DFT results

TaScMg2O6 (space group #146), (0001) in-plane biaxial strain of +0.75%
functional: PBEsol
E_strain: 1.324 meV atom⁻¹
average in-plane stress (σxx + σyy)/2 (tensile > 0): 2.565 GPa

AuScO2 (space group #166), (0001) in-plane biaxial strain of +1%
functional: r²SCAN
E_strain: 1.600 meV atom⁻¹
average in-plane stress (σxx + σyy)/2 (tensile > 0): 2.138 GPa

Hf2VMo2 (space group R-3m), +2.4% uniaxial strain along [11-20]
functional: PET-OMAD-S (machine-learned potential)
E_strain: 2.398 meV atom⁻¹
uniaxial stress σ (positive in tension): 2.033 GPa

SiTe2 (space group I-42d), -1.6% uniaxial strain along [001]
functional: PET-OMat-S (machine-learned potential)
E_strain: 0.263 meV atom⁻¹
uniaxial stress σ (positive in tension): -0.143 GPa

n = 3 Ruddlesden–Popper Ti3Sr4O10, (001) in-plane biaxial strain of +0.5%
functional: PET-OMAD-S (machine-learned potential)
E_strain: 0.589 meV atom⁻¹
average in-plane stress (σxx + σyy)/2 (tensile > 0): 1.513 GPa

InCd2CuSe4 (space group #8), (010) in-plane biaxial strain of +1%
functional: r2SCAN+rVV10
E_strain: 1.374 meV atom⁻¹
average in-plane stress (σxx + σyy)/2 (tensile > 0): 0.842 GPa

tetradymite-type Bi2Te2Se, uniaxial strain ε = -1.5% along [1-100]
functional: LDA
E_strain: 1.305 meV atom⁻¹
uniaxial stress σ (positive in tension): -0.884 GPa

ordered Ge0.625Si0.375 (space group #160), uniaxial strain ε = -1.2% along [11-20]
functional: PBEsol
E_strain: 1.395 meV atom⁻¹
uniaxial stress σ (positive in tension): -1.734 GPa

BeSrSbH (space group #156), uniaxial strain ε = +3% along [0001]
functional: SOGGA11
E_strain: 3.464 meV atom⁻¹
uniaxial stress σ (positive in tension): 1.884 GPa

stannite CZGeSe, strained +3.6% in shear between [001] and [100]
functional: PBEsol
E_strain: 3.476 meV atom⁻¹
stress in shear: 1.447 GPa

SrBa2As2 (space group #164), (0001) in-plane biaxial strain of +0.75%
functional: LDA
E_strain: 0.838 meV atom⁻¹
average in-plane stress (σxx + σyy)/2 (tensile > 0): 0.556 GPa

AlNiMnW (space group #216), strained +3% in shear between [001] and [110]
functional: PET-OMat-S (machine-learned potential)
E_strain: 3.746 meV atom⁻¹
stress in shear: 3.112 GPa

NiPtCoMn (space group #47), (001) in-plane biaxial strain of -1.5%
functional: MACE-MPA-0 (machine-learned potential)
E_strain: 5.272 meV atom⁻¹
average in-plane stress (σxx + σyy)/2 (tensile > 0): -4.531 GPa

CoMo3 (space group Immm), +1% uniaxial strain along [001], other dimensions held
functional: EAM (force field)
E_strain: 1.308 meV atom⁻¹
uniaxial stress σ (positive in tension): 2.797 GPa

Zr2Se (space group #194), (11-20) in-plane biaxial strain of +1%
functional: PET-MAD-S 1.6 (machine-learned potential)
E_strain: 2.153 meV atom⁻¹
average in-plane stress (σxx + σyy)/2 (tensile > 0): 1.560 GPa

NaZnSeH (space group R-3m), -1.5% biaxial strain in the (11-20) plane
functional: PET-OMAD-S (machine-learned potential)
E_strain: 1.612 meV atom⁻¹
average in-plane stress (σxx + σyy)/2 (tensile > 0): -0.967 GPa

ordered In0.5Ga0.5YN2 (space group #160), uniaxial strain ε = +1.2% along [11-20]
functional: PBEsol
E_strain: 0.834 meV atom⁻¹
uniaxial stress σ (positive in tension): 1.403 GPa

cinnabar (mercury(II) sulfide), (10-10) in-plane biaxial strain of -3%
functional: rev-vdW-DF2
E_strain: 6.361 meV atom⁻¹
average in-plane stress (σxx + σyy)/2 (tensile > 0): -1.453 GPa

PbK2Se2O8 (space group #166), -2.4% biaxial strain in (11-20), no Poisson relaxation
functional: r²SCAN
E_strain: 6.508 meV atom⁻¹
average in-plane stress (σxx + σyy)/2 (tensile > 0): -3.077 GPa

WMo2S4Te2 (space group Cm), +2% uniaxial strain along [010]
functional: rVV10
E_strain: 3.825 meV atom⁻¹
uniaxial stress σ (positive in tension): 2.844 GPa

Pb3SnS4 (space group Amm2), +1.6% biaxial strain in the (001) plane, other dimensions held
functional: rVV10
E_strain: 5.269 meV atom⁻¹
average in-plane stress (σxx + σyy)/2 (tensile > 0): 1.908 GPa

ordered Mg0.5Cd0.5Te (space group #115), +3% biaxial strain in (001), no Poisson relaxation
functional: r2SCAN+D3(BJ)
E_strain: 15.07 meV atom⁻¹
average in-plane stress (σxx + σyy)/2 (tensile > 0): 2.329 GPa

indium(II) selenide (space group #12), (100) in-plane biaxial strain of -1.5%
functional: PET-MAD-S 1.6+D3(BJ) (machine-learned potential)
remark: doubtful: it relaxed to a cell whose proportions differ from the given one's by over 8%
E_strain: 2.273 meV atom⁻¹
average in-plane stress (σxx + σyy)/2 (tensile > 0): -0.899 GPa

Ga2In2BAs5 (space group #119), uniaxial strain ε = +3% along [110]
functional: PET-OMAD-S (machine-learned potential)
E_strain: 3.970 meV atom⁻¹
uniaxial stress σ (positive in tension): 1.928 GPa

Li2SrGeS2Se2 (space group #5), +2% biaxial strain in (001), no Poisson relaxation
functional: PBEsol
E_strain: 5.336 meV atom⁻¹
average in-plane stress (σxx + σyy)/2 (tensile > 0): 1.860 GPa

ordered YSc0.5In0.5N2 (space group #25), uniaxial strain ε = -2.4% along [001]
functional: r²SCAN
E_strain: 8.061 meV atom⁻¹
uniaxial stress σ (positive in tension): -7.984 GPa

silicon(IV) oxide (space group #182), strained +1.12% in shear between [11-20] and [1-100]
functional: non-SCC DFTB (tight binding)
E_strain: 0.225 meV atom⁻¹
stress in shear: 0.469 GPa

ordered Ba0.5Ca0.5AgSn (space group #44), (100) in-plane biaxial strain of -2.25%
functional: MACE-MPA-0 (machine-learned potential)
E_strain: 4.853 meV atom⁻¹
average in-plane stress (σxx + σyy)/2 (tensile > 0): -1.210 GPa

ordered MgHf0.5Zr0.5N2 (space group #10), +3.6% biaxial strain in (010), no Poisson relaxation
functional: r²SCAN
E_strain: 40.27 meV atom⁻¹
average in-plane stress (σxx + σyy)/2 (tensile > 0): 14.95 GPa

cubic aluminium antimonide, (001) in-plane biaxial strain of -3.6%
functional: PBEsol
E_strain: 20.70 meV atom⁻¹
average in-plane stress (σxx + σyy)/2 (tensile > 0): -3.244 GPa

Ga4AlPAs4 (space group R3m), -1.5% biaxial strain in the (0001) plane
functional: PET-OMat-S+D3(BJ) (machine-learned potential)
E_strain: 5.067 meV atom⁻¹
average in-plane stress (σxx + σyy)/2 (tensile > 0): -2.479 GPa

MgSr2Sb2 (space group #36), uniaxial strain ε = -1.6% along [001]
functional: AM05
E_strain: 0.638 meV atom⁻¹
uniaxial stress σ (positive in tension): -0.348 GPa